According to r2SCAN+rVV10, a Mo(110)/ScPO4(100) stack, fit 2 has a shortest interatomic distance across the interface of 2.11 Å and a potential step due to the interface dipole of 0.460 eV.
According to r2SCAN+rVV10 with HSE06 band edges, monolayer WSSe (S side down) in contact with 1T-TaS2 (remark: this method failed a lab check: a barrier's change between two contacts, against spectra) has a barrier height Φ_Bn of 1.14 eV and a barrier height Φ_Bp of 0.788 eV.
At the r2SCAN+rVV10 level, Fd-3m C(110) on P63/mmc InSe(0001) shows a shortest interatomic distance across the interface of 3.11 Å.
According to r2SCAN+rVV10, a PdP2O6(210)/hexagonal BN(0001) stack has a work of separation of 0.204 J/m^2, a shortest interatomic distance across the interface of 2.62 Å and a potential step due to the interface dipole of 1.02 eV.
At the r2SCAN+rVV10 with HSE06 band edges level, the Dy2O3(110)/SiC(110) (F-43m) heterojunction (remark: 4f levels left out) shows a valence-band offset (Dy2O3 minus SiC) of -1.92 eV and a conduction-band offset (Dy2O3 minus SiC) of 1.35 eV.
According to r2SCAN+rVV10 with HSE06 band edges, P42/mnm IrO2(110) on P63mc AlN(10-10) (remark: this method failed a lab check: a barrier's change between two metals on one substrate) has a barrier height Φ_Bn of 3.69 eV and a barrier height Φ_Bp of 1.96 eV.
At the r2SCAN+rVV10 level, a ZrMo2O8(20-1)/BaS3(101) stack shows a work of separation of 0.701 J/m^2, a shortest interatomic distance across the interface of 2.40 Å and a potential step due to the interface dipole of 0.579 eV.
At the r2SCAN+rVV10 level, a Ni(111)/trigonal La2O3(0001) stack shows a shortest interatomic distance across the interface of 2.12 Å and a potential step due to the interface dipole of 2.13 eV.